First-principles data

Crystal  Space group  Functional  Remark  Density of states within about 0.2 eV of the Fermi level [states/eV per atom]
FeSb2  Pnnm, No. 58  TPSS  doubtful  0.318